Q: What does a calculation of effective masses (r2SCAN on HSE06's structure, without spin-orbit coupling) give for InSnSbO6 (P312)?
A: The direction-averaged hole mass is 4.11 m_e, the DOS effective mass of electrons m_de is 0.20 m_e, the effective electron mass m_n* in the direction of lowest mass is 0.20 m_e, the m*_e along the heaviest axis is 0.20 m_e, the interband spacing to the next-higher band at the electron band edge is 5.00 eV and the hole density-of-states effective mass is 22.40 m_e.

Task: estimate the r2SCAN+D4 result for AsOBr (No. 5).
Answer: total magnetic moment per atom 0.00 Bohr magnetons per atom

Q: What does crystal optics for second-harmonic generation (r2SCAN+rVV10's bands, shifted to HSE06's gap) give for Mg₃Ga₂Si₃N₈ (No. 81) (wavelength: 1064)?
A: The Δn at 1064 nm is 0.032 and the shortest wavelength generated by phase-matched frequency doubling is 618 nm.

Task: estimate the r²SCAN result for ScVNi₆ (No. 194).
Answer: calculated density 8.04 g/cm^3, cohesive energy per atom 4.86 eV/atom and Fermi-level density of states 0.382 per eV per atom